DFT results

## Ag<sub>2</sub>GeTe<sub>2</sub>Se (Cc)
HSE results
calculated minimum vertical gap between the valence and conduction bands: 1.31 eV
calculated E<sub>g</sub> (with SOC): 1.08 eV

## SrMnS<sub>2</sub> (Pnma)
HSE results
calculated minimum vertical gap between the valence and conduction bands: 3.26 eV

## ZnAlON (Pca2<sub>1</sub>)
r2SCAN+rVV10 results
calculated minimum vertical gap between the valence and conduction bands: 2.73 eV

## Ag<sub>2</sub>ZnGeTe<sub>4</sub> (I-4)
HSE results
calculated minimum vertical gap between the valence and conduction bands: 0.92 eV
density: 5.83 g/cm3
E<sub>hull</sub> (compound itself excluded from the hull): -14 meV per atom